First-principles data

Within r²SCAN+rVV10, HBr/hexagonal La2O3(0001) at 3.3 HBr nm⁻², from the clean surface (1.20 nm^2 surface supercell) (remark: a rebuilt layer, which a real surface needn't reach) is found to have a no. of broken back bonds (whole cell) of 15.
An O atom (of a hydroxyl; neighbours Ga at 1.98 Å (which has 5 O), In at 2.16 Å (6 O), In at 2.51 Å (7 O); H at 1.002 Å; 1.0 Å from the defect) at interstitial H (charge +1; as a hydroxyl; nearest metals Ga at 2.3 Å, Ga at 2.4 Å, In at 2.5 Å, Ga at 3.0 Å and In at 3.0 Å) in amorphous In-Ga-O with In:Ga = 1:2 (convolved with a 1 eV broadening function, energies calibrated on the observed peak of ZnO) was studied in r²SCAN with half a core hole (remark: not checked against measurements; a learned potential made the glass), where its O K-edge XANES peak cross-section (only peak) equals 1.28 Mb.
the aqueous equilibrium [Pd(C2H3N3)(H2O)3]²⁺ + C2H3N3 ⇌ [Pd(C2H3N3)2(H2O)2]²⁺ + H2O (ligand, in any protonation state: 1,2,4-triazole) was studied in PBE0-D3(BJ)/SMD//B3LYP-D4 with 12 explicit outer waters (remark: the same calculation in ωB97M-V/SMD missed its lab check; the method's mean absolute error on like measurements is 3.3 log units), where its log10 of the stability constant at 25 °C equals 9.2.
The band of the bend of OH bonded to Al (mixed with the Al-O stretch of OH bonded to Al; 4 modes per cell) at the reacting site before the step O-H* + HfCl4 → O-HfCl3* + HCl on saturated AlN(10-10) with one Al–OH bond per topmost Al and one N–H bond per topmost N (supercell cross-section 0.9 nm²) was studied in HSE06-D3(BJ) (remark: not checked against measurements; this method's intensities are noisy here, and weak ones by twofold or more), where its IR intensity per cell with the field normal to the surface equals 79 km/mol.
A surface Ti atom (bonded to 9 Ti, and to O, F and C of the adsorbate; level with the adsorbate-free surface's top heavy atom) beside reacted hexafluoroacetylacetone (enol) (split into C5HF4O2 (on Ti), 2 × F (on Ti) and H (on Ti)) on pristine titanium (0001) substrate (adsorbed at a surface density of 0.84 × 10¹⁴ per cm²) was studied in r²SCAN+rVV10 (remark: other products may be lower), where its shortest Ti–Ti bond length equals 2.78 angstrom, its maximum Ti–Ti bond length equals 3.04 angstrom, its surface–adsorbate Ti–O bond length equals 2.05 angstrom, its surface–adsorbate Ti–F bond length equals 2.16 angstrom and its surface–adsorbate Ti–C bond length equals 2.60 angstrom.
Within HSE06 + one-dimensional multiphonon theory, the P–vacancy pair (P_Ge–V_Ge) in diamond-cubic Ge [Fd-3m] (M_tot = 1 μ_B at q = 0, M_tot = 0 μ_B at q = -1) (remark: the spin is unsure; depends on the cell's size; from an extrapolated curve; near or past the s-wave limit, so it only shows fast capture; such values missed their lab check badly, and real capture can be far faster) is found to have a hole capture cross section by direct multiphonon emission at room temperature for the defect in charge state -1 of 2.6e-13 cm², a hole capture cross section by direct multiphonon emission at 150 K for the defect in charge state -1 of 2e-13 cm², a hole capture cross section by direct multiphonon emission at 450 K for the defect in charge state -1 of 2.6e-13 cm², a hole capture coefficient Cp at room temperature by direct multiphonon capture, initial charge state -1 of 4.9e-06 cm³/s and a local Arrhenius activation energy of the cross-section for capturing a hole at charge -1, near 300 K of 0.00 eV.
a 2-atom Mg cluster on H-terminated Ru(0001), H in fcc sites at full monolayer coverage (lowest total energy among the structures sampled, no cluster-surface reaction) was studied in r²SCAN+rVV10 (remark: this method missed its lab check), where its energy gain per atom on clustering of isolated adatoms (positive if clustering is favourable) equals 0.09 eV, its dissociation energy for loss of one atom as an isolated adatom equals 0.18 eV, its formation energy per atom relative to the bulk metal equals 0.09 eV and its Eb/n relative to isolated gas-phase atoms (positive = bound) equals 1.72 eV.
Within r²SCAN ΔSCF, a Ga atom (with a share of the trapped electrons; neighbours O at 1.84, 1.86 and 1.89 Å; nearest metal Ga at 2.83 Å; 1.71 Å from the defect) at an O vacancy (charge 0; the missing O was bonded to 2 Ga and 1 Zn; nearest metals Zn at 1.6 Å, Ga at 1.7 Å, Ga at 1.7 Å, Ga at 3.2 Å and Ga at 3.7 Å) in amorphous Ga-Zn-O with Ga:Zn = 5:1 (remark: not checked against measurements; a learned potential made the glass) is found to have a Ga 2p XPS binding energy shift vs. the mean over Ga atoms in the defect-free film of -0.03 eV.
Interstitial H in zircon (ZrSiO4) (M_tot = 0 μ_B at q = +1, M_tot = 1 μ_B at q = 0) was studied in DD-r²SCAN (remark: one charge is never the lowest (negative U); such values missed their lab check), where its E_rel (q = +1, from the q = 0 geometry) equals 0.97 eV, its dimensionless Huang–Rhys coupling constant S for the defect relaxing in charge state +1 from its charge 0 geometry equals 16, its effective phonon energy ħΩ in charge state +1, along the +1/0 configuration coordinate equals 54 meV, its E_rel (q = 0, from the q = +1 geometry) equals 0.92 eV, its dimensionless Huang–Rhys coupling constant S for the defect relaxing in charge state 0 from its charge +1 geometry equals 15 and its effective phonon energy ħΩ in charge state 0, along the +1/0 configuration coordinate equals 52 meV.
a free-standing (-101) film of 8 cation layers cut from monoclinic (P21/c) HfO2 (with 5 H2O taken up on each face per 35 Å² cell) was studied in r²SCAN+rVV10 (remark: not checked against measurements), where its ⟨dM–O⟩ for surface μ_3-O equals 2.09 angstrom, its avg. Bader charge of surface O (CN = 3) equals -1.30 e, its mean cation–OH bond distance for 1-fold coordinated OH at the surface equals 2.21 angstrom, its average Bader charge per surface OH with 1 cation neighbor equals -0.70 e, its average bond length of surface OH bridging 2 metal atoms equals 2.24 angstrom and its average Bader charge of surface OH bonded to 2 cations equals -0.70 e.
the nitrogen–oxygen-vacancy complex in the vicinity of the Ge(001)–GeO2 interface (distance from interface 1 into the amorphous GeO2: 0.4 Å) was studied in HISS (remark: one site in one model; not checked against measurements), where its detachment energy of nitrogen as a free atom, with the charge state staying at +1 equals 4.19 eV, its detachment energy of nitrogen as a free atom, with the charge state staying at 0 equals 3.80 eV, its detachment energy of nitrogen as a free atom, with the charge state staying at -1 equals 5.05 eV, its energy required to remove N as a free atom with EF at the top of the Ge valence band equals 3.98 eV, its dissociation energy to release a free N atom with the Fermi level at midgap of Ge (positive if bound) equals 4.12 eV and its nitrogen binding energy referenced to the free atom for a Fermi level at the germanium conduction band edge (positive when bound) equals 4.58 eV.
The N–N complex (N_O–N_O) in theta-Al2O3 (charge +1, spin 1/2, on the O site with 3 Al at a mean 1.79 Å and the O site with 3 Al at a mean 1.79 Å, about C2h symmetry, nucleus: O with 4 Al at 1.76 to 2.00 Å, 2.61 Å from the atom with the most spin, mean of 4 alike) was studied in r²SCAN on HSE06 geometries (remark: this charge is never the stable one; in a test radical the isotropic part was over 25% off the all-electron value), where its isotropic part of the ¹⁷O hyperfine tensor equals 1.89 MHz and its ¹⁷O anisotropic hfi parameter (A∥ − a)/2 equals -0.67 MHz.
Within ωB97M-V//r²SCAN+rVV10, the reaction Zr* + F* + NH3(g) → Zr(NH2)* + HF(g) at the added Zr atom (originally bonded to 6 F) on β-ZrF4(100) with one added ZrF4 unit (1.54 nm² cell) (remark: not checked against measurements) is found to have a ΔE_rxn for the ligand-uptake step of 0.73 eV.
Within RPBE on rescaled r²SCAN geometries, an unsupported Ø 0.45 nm nanowire with [001] axial orientation, made of Pt2Si [I4/mmm] (6 atoms/cell, cell formula Pt4Si2, 300 K, I ∥ wire axis) (remark: not checked against measurements; partly reconstructed from the ideal cut; gapped, so only thermal carriers conduct and the value is very unsure) is found to have a ballistic conductance of 0.662 G₀, a conductance per unit cross-section in the ballistic limit of 0.322 ×10¹⁵ S/m², a per-area ballistic conductance ratio (G/A)/(G/A)_bulk of 0.332 and a CRTA conductivity divided by the bulk value at identical τ of 0.112.
Within DD-RSH-CAM, Ce on Hf's site in HfZrO4 [Cmmm] (remark: not checked against measurements) is found to have a full width at half maximum of the emission band at room temperature for hole capture at charge -1 of 0.79 eV.
the aqueous equilibrium [Mg(HSO4)(H2O)5]⁺ ⇌ [Mg(SO4)(H2O)5] + H⁺ (ligand, in any protonation state: sulfate) was studied in LC-ωPBE-D3(BJ)/SMD//B3LYP-D4 with no outer waters and a literature proton hydration energy (remark: the same calculation in ωB97M-V/SMD missed its lab check; the method's mean absolute error on like measurements is 4.1 log units), where its acid ionization constant (pK_a) at 25 °C equals -0.6.
Within r²SCAN+rVV10, the band of the antisymmetric W-F stretch of F bonded to W (mixed with the Ga-O stretch of OH bonded to Ga and In; 2 modes per cell) at the reacting site after the step O-H* + O-WF5* → (O)2WF4* + HF (earlier: WF6 binds at O-H and loses F as HF) on OH-terminated amorphous InGaZnO4 (6.9 OH nm⁻²) (supercell cross-section 1.2 nm²) (remark: such values missed their lab check in r2SCAN+rVV10; one small patch, and a learned potential made the glass; the product may have lower forms) is found to have a ν̃_harm of the band's lowest-wavenumber component of 545 cm⁻¹ and a max. harmonic freq. in the band of 561 cm⁻¹.
HF attack on a Ti(OH)3-OTi(OH)3 cluster representing TiO2 with Ti–O bond rupture in aqueous medium (extra explicit waters: 6, etchant: 1 M, path: new group binds to the metal first) was studied in LC-ωPBE-D3(BJ)/SMD//B3LYP-D4 (remark: this method missed its lab check; includes the metal's uptake of water; the metal may hold too few waters; forms with a further bridge, which can be much lower, were left out), where its ΔG of the reactant complex vs. separated reactants (25 °C) equals -13.1 kJ mol⁻¹, its free energy of the Ti–F bond-forming transition state TS1 relative to the isolated reactants at 25 °C equals 15.4 kJ mol⁻¹, its free energy at 25 °C of the intermediate with the bond unbroken and a new non-aqua ligand on the metal centre, relative to the isolated reactants equals -38.8 kJ mol⁻¹, its Gibbs free energy change ΔG on going from the separated reactants to the second TS (Ti–O scission) at 25 °C equals -9.2 kJ mol⁻¹ and its product-complex free energy at 25 °C, referenced to the free reactants equals -16.6 kJ mol⁻¹.
An unsupported Ø 1.19 nm nanowire with [10-10] axial orientation, made of Co [P6_3/mmc] (46 atoms/cell) was studied in RPBE on rescaled PBEsol geometries (remark: not checked against measurements), where its energy per atom relative to the bulk crystal at 0 K equals 0.515 eV/atom and its energy relative to bulk, normalised to the nominal surface area (T = 0 K) equals 2.27 J m⁻².
the aqueous cleavage of the Si-O bond of Si(OSiH3)F2-OSiH3 (a cluster model of SiO2) by HF2⁻ (4 further explicit waters, etchant at 1 mol/L, associative path) was studied in ωB97M-V/C-PCM//B3LYP-D4 (remark: this method missed its lab check; in ωB97M-V/SMD it lies below a neighboring minimum, so is no barrier from that side), where its free energy of the Si–F bond-forming transition state TS1 relative to the isolated reactants at 25 °C equals 32.1 kJ mol⁻¹ and its G_rel of the 3rd TS (H transfer, T = 25 °C, zero at separated reactants) equals -6.4 kJ mol⁻¹.
the aqueous conversion of [Ca(SO4)(OH)(H2O)5]⁻ (distorted pentagonal bipyramidal, singlet, ligand bound by 1 sulfuryl O) to [Ca(SO4)(OH)(H2O)4]⁻ (pentagonal bipyramidal, singlet, ligand bound by 2 sulfuryl O) (balanced by liquid water; ligand, in any protonation state: sulfate) was studied in ωB97M-V/SMD//B3LYP-D4 with no outer waters (remark: not checked against measurements), where its standard Gibbs energy change at 25 °C equals -4.6 kJ mol⁻¹.
I migration by the interstitial mechanism in TiAl3 [I4/mmm] (at rest I takes a site of Al and pushes that atom out, in the fastest direction, nearly isotropic) was studied in RPBE + harmonic transition-state theory on rescaled r²SCAN geometries and vibrations (remark: not checked against measurements; the lowest interstitial has a host atom off its site, which may take a high barrier to reach; a lower, broken-up form of the interstitial isn't counted; the small cell strains the saddle, raising its energy; one saddle of the network is mostly a move of host atoms, with an assumed prefactor; a lower path may have been missed; most of the impurity would be trapped at vacancies, so a measured diffusivity would be lower; reaching this path from the most stable site may cost more), where its log10 of the diffusion coefficient in m²/s at 100 °C equals -35.3, its log10 of the diffusion coefficient in m²/s at 400 °C equals -22.6, its log10 of the diffusion coefficient in m²/s at 800 °C equals -16.7, its activation energy for diffusion from the Arrhenius slope at 400 °C equals 2.11 eV and its base-10 logarithm of the Arrhenius prefactor for diffusion in m²/s at 400 °C equals -6.8.
GaAs (F-43m) with Hg on 6.25% of the Ga sites (1.4×10²¹ cm⁻³) (periodic array of neutral dopants, at the undoped r2SCAN lattice, no spin-orbit coupling) was studied in TASK on r²SCAN geometries (remark: not checked against measurements), where its band-unfolding weight on the Fermi surface equals 68 %, its mercury admixture in the band at the Fermi energy equals 8.7 % and its band weight on replaced host atom (undoped, at FS) equals 1.7 %.
the gas-phase dissociative ionization e⁻ + Ti(CH2Ph)Cl3 → Ti(CH2Ph)Cl2 + Cl⁺ + 2 e⁻ was studied in PBE0-D3(BJ)//ωB97X-D3(BJ) (remark: not checked against measurements), where its 0 K thermochemical limit for the reaction equals 16.80 eV.